PBEsol predicts that LaBiTi2O6 (lanthanum bismuth titanium oxide) (No. 123) has a V/N of 12.1 Å³/atom.

PBEsol predicts that Pb3Si (lead silicide) (No. 187) has an average DOS within approximately ±0.2 eV of the Fermi level of 0.589 states/eV per atom.

r2SCAN predicts that half-Heusler ScAuSn (F-43m) has a Poisson's ratio (Voigt–Reuss–Hill average) of 0.284, a polycrystalline longitudinal elastic wave velocity vl of 4.370 km s⁻¹, a S-wave velocity of the polycrystalline material of 2.402 km s⁻¹ and an elastic Debye temperature θD of 282.2 K.

PET-MAD-S 1.6 (machine-learned potential) gives CsKPtCl3Br3 (No. 160) a softest optical mode frequency at q = 0 (negative if unstable) of 30.67 cm^-1.

PBE predicts that TaVO5 (tantalum vanadium oxide) (No. 31) (-1.5% isotropic strain within the (100) plane) has a calculated direct band gap of 1.860 eV.

PBEsol predicts that FeCl3 (Pm-3m) has a net spin moment of 0.00 μ_B/atom.

GLLB-SC gives a sheet of YInTe2Cl2 a calculated Eg of 3.18 eV.

PBEsol predicts that Sc3GaN4 (scandium gallium nitride) (No. 166) (-3.6% isotropic strain within the (0001) plane) has a ΔE vs. the undeformed cell of 47.78 meV atom⁻¹ and an average in-plane normal stress (+ tensile, − compressive) of -20.71 GPa.

PBEsol predicts that a two-dimensional crystal of GeS (in-plane strain: +0.5%, biaxial) has an electron affinity (EA) of 3.32 eV.

Stillinger-Weber (force field) gives CdHgSSe (No. 156) a V/N of 26.4 Å³/atom.

PBEsol predicts that ZrTaTi2Si4 (zirconium tantalum titanium silicide) (No. 65) has a cell parameter a of 7.347 Å, a length of lattice vector b of 8.933 Å, a lattice constant c of 3.754 Å, a mass per unit volume of 6.473 g/cm³ and a mean NN distance of 2.618 Å.

r2SCAN predicts that Ba2ZrTiO6 (Fm-3m) (+0.5% uniaxial strain along [110]) has a ΔE vs. the undeformed cell of 0.287 meV atom⁻¹ and a uniaxial stress σ (positive in tension) of 1.339 GPa.